DD-RSH-CAM gives Cr on Sb's site in SrSb2F12 in P-1 a charge-state transition level (+/0) referenced to the VBM of 1.33 eV, a charge-state transition level (+/0) under the CBM of 10.22 eV, a charge-state transition level (0/-) referenced to the VBM of 4.60 eV, a charge-state transition level (0/-) under the CBM of 6.94 eV, a charge-state transition level (-/2-) referenced to the VBM of 7.90 eV and a charge-state transition level (-/2-) under the CBM of 3.65 eV.